DFT results

Calculations on VWSi₂ (P2₁/m) with DFT (r2SCAN) yield an energy of formation of -0.25 eV per atom.

Calculations on Sr₂RuIO₆ (P-1) with r2SCAN+rVV10 yield an energy of formation of -1.90 eV per atom.

With DFT (r2SCAN), we obtain for SrGa₂Sn₃ (P4₂/mmc) an energy of formation of -0.27 eV per atom.

Calculations on Cu3NiO6 (C2/m) with r2SCAN+U yield an energy of formation of -0.70 eV per atom.

With DFT (r2SCAN), we obtain for Cs₂Sr(TeO₄)(TeO₃) (P3m1) an energy of formation of -1.73 eV per atom.

Calculations on Na2MgF4 (I4/mmm) with r2SCAN+rVV10 yield an energy of formation of -3.32 eV per atom.

Calculations on MgSc₂SiN₄ (P2₁/m) with DFT (r2SCAN) yield an energy of formation of -1.47 eV per atom.

With DFT (r2SCAN), we obtain for CdAu₂GeTe₄ (I-42m) an energy of formation of -0.15 eV per atom.